DFT results

hexagonal ordered Hf0.5Zr0.5N (#187) (under uniaxial strain of -2.25% in the [1-100] direction) was studied in optB88-vdW (remark: doubtful), where its mean Fermi speed equals 4.782 10⁵ m/s.
Within PBEsol, tetragonal Fe1 Mn1 Ni2 (#119) (+3.6% biaxial (001) strain at constant perpendicular cell length) (remark: not the ground state) is found to have a mean Fermi speed of 2.868 10⁵ m/s, a largest local magnetic moment (spin contribution) of 3.271 Bohr magnetons, an E(ε) − E(0) of 31.68 meV atom⁻¹ and a mean in-plane stress σ∥ (positive = tensile) of 11.90 GPa.
Within AM05, cubic iron monosilicide (FeSi) (#221) is found to have a mean Fermi speed of 1.980 10⁵ m/s.
hexagonal C2 Ta1 V1 (#187) (under uniaxial strain of -1% in the [0001] direction) was studied in PBE (remark: doubtful), where its mean Fermi speed equals 3.891 10⁵ m/s.
Within r²SCAN+rVV10, tetragonal Cu1 O2 Sn1 (#99) is found to have a mean Fermi speed of 4.150 10⁵ m/s.
α-hafnium was studied in LDA (remark: doubtful), where its mean Fermi speed equals 3.499 10⁵ m/s.
hexagonal Gd1 Te2 Y1 (#187) was studied in PBEsol, where its mean Fermi speed equals 1.799 10⁵ m/s and its largest local magnetic moment (spin contribution) equals 6.994 Bohr magnetons.
Within LDA, cubic Fe1 Ni1 (#221) (remark: doubtful) is found to have a mean Fermi speed of 2.230 10⁵ m/s.
tetragonal Au1 In1 (#123) was studied in PW91 (remark: doubtful), where its mean Fermi speed equals 10.41 10⁵ m/s.
Within PBEsol, L12 Pt3Ag (Pm-3m) (remark: doubtful) is found to have a mean Fermi speed of 4.009 10⁵ m/s.
orthorhombic Cu3 Ni1 (#47) (at the lattice parameters of PtCu3) was studied in LDA, where its mean Fermi speed equals 4.837 10⁵ m/s.
Within PBE, cubic silver (Ag) (#225) is found to have a mean Fermi speed of 13.93 10⁵ m/s, a direction-averaged Drude plasma frequency of 8.995 eV and a ⟨ρλ⟩ (orientational average) of 8.665 10⁻¹⁶ Ω m². Experimentally, it has a plasma energy of 9.2 eV (Drude plasma energy).